Calculated properties

La2InGe (Amm2, No. 38), neutral vacancy on the Ge sublattice, supercell size: 28 atoms, reference: pure elements / vdW-DF-C09 (remark: doubtful: it includes the strain energy of another functional's geometry) / energy of formation: 2.93 eV
Ca2Ga2Al5 (P4/mmm, No. 123), neutral vacancy on the Al sublattice (12-fold site), supercell size: 36 atoms, reference: pure elements / SOGGA / energy of formation: 0.65 eV
Hf2Cu3Ga (Fmmm, No. 69), neutral vacancy on the Ga sublattice, supercell size: 36 atoms, reference: pure elements / DFT-PBEsol / energy of formation: 2.29 eV
bismuth telluride, neutral vacancy on the Te sublattice (site 3 of 3) in a sheet, supercell of 30 atoms, under bismuth-rich conditions / r2SCAN+D3(BJ) (remark: doubtful: it includes the strain energy of another functional's geometry) / energy of formation: 1.29 eV
CrCo7 (Fm-3m), neutral Co vacancy (next to 12 Co), 32-atom cell, Cr-rich / DFT-r2SCAN / energy of formation: 2.35 eV
BaGa3Si (I4mm, No. 107), neutral Ba interstitial, supercell size: 45 atoms, reference: pure elements / DFT-HSE06 (remark: doubtful: it includes the strain energy of another functional's geometry) / energy of formation: 4.11 eV
Pd2AuSn4 (R-3m), neutral Sn vacancy (6-fold site), 28-atom cell, from the pure elements / DFT-HSE06 (remark: doubtful: it includes the strain energy of another functional's geometry) / energy of formation: 1.46 eV
NbPt3 (I4/mmm, No. 139), neutral vacancy on the Pt sublattice (site 1 of 2), supercell of 36 atoms, under platinum-rich conditions / BEEF-vdW (remark: doubtful: it includes the strain energy of another functional's geometry) / energy of formation: 1.28 eV
Ni2AlO4 (I4_1/amd, No. 141), neutral interstitial B, supercell size: 28 atoms, reference: pure elements / DFT-HSE06 (remark: doubtful: it includes the strain energy of another functional's geometry) / energy of formation: -5.40 eV
PbCd3S3Se (Cm, No. 8), neutral vacancy on the Pb sublattice (next to 2 S and 2 Se), supercell size: 32 atoms, reference: pure elements / DFT-r2SCAN (remark: doubtful: it includes the strain energy of another functional's geometry) / energy of formation: 1.65 eV
Au12AgZn3 (P4/mmm, No. 123), neutral vacancy on the Au sublattice (site 4 of 5), supercell size: 32 atoms, reference: pure elements / BEEF-vdW (remark: doubtful: it includes the strain energy of another functional's geometry) / energy of formation: 0.06 eV
CoPdNiSi6 (P3m1, No. 156), neutral Pd antisite on the Ni site, supercell size: 36 atoms, reference: pure elements / SevenNet-l3i5 (machine-learned potential) / energy of formation: 0.67 eV
PtPd2Al (Fmmm, No. 69), neutral Al antisite on the Pd site (12-fold site), supercell size: 32 atoms, reference: pure elements / r2SCAN+rVV10 / energy of formation: -1.30 eV
TaW8Mo3 (C2/m), neutral W-on-Mo antisite (next to 1 Mo and 7 W), 36-atom cell, from the pure elements / r2SCAN+SOC (remark: doubtful: it includes the strain energy of another functional's geometry) / energy of formation: -0.05 eV
YSc5InN7 (R3m), neutral N vacancy (site 2 of 7), 42-atom cell, from the pure elements / DFT-PBEsol / energy of formation: 3.56 eV
WPt6Au (P4/mmm, No. 123), neutral vacancy on the Pt sublattice (next to 4 Au and 8 Pt), supercell size: 32 atoms, reference: pure elements / DFT-r2SCAN / energy of formation: 1.02 eV
layered antiperovskite Li7O2Br3 (I4/mmm), neutral Br vacancy (12-fold site), 24-atom cell, from the pure elements / DFT-r2SCAN / energy of formation: 4.32 eV
In5Al2As7 (P1), neutral Al vacancy (site 2 of 2), 28-atom cell, from the pure elements / DFT-HSE06 (remark: doubtful: it includes the strain energy of another functional's geometry) / energy of formation: 4.74 eV
ScHf4In5 (P4/mmm, No. 123), neutral In antisite on the Sc site, supercell size: 40 atoms, reference: pure elements / DFT-PBEsol / energy of formation: 0.77 eV
Sn3Ge5Se5Te3 (Cm), neutral Se vacancy (site 1 of 4), 32-atom cell, from the pure elements / PET-OMAD-S (machine-learned potential) (remark: doubtful: it includes the strain energy of another functional's geometry) / energy of formation: 2.04 eV
Cs2PdSeTe (Imm2, No. 44), neutral interstitial Cu, supercell size: 35 atoms, reference: pure elements / DFT-HSE06 (remark: doubtful: it includes the strain energy of another functional's geometry) / energy of formation: 1.96 eV
C49 hafnium digermanide, neutral Ge antisite on the Hf site, supercell of 30 atoms, under hafnium-rich conditions / PET-OMAD-S (machine-learned potential) / energy of formation: 4.21 eV
Ga3Al2P4Sb (Imm2, No. 44), neutral P antisite on the Ga site (site 1 of 3), supercell size: 50 atoms, reference: pure elements / DFT-r2SCAN / energy of formation: 3.02 eV
Ca2Au3Zn4Al (P-4m2, No. 115), neutral Al antisite on the Au site (5-fold site), supercell size: 30 atoms, reference: pure elements / DFT-r2SCAN / energy of formation: 1.10 eV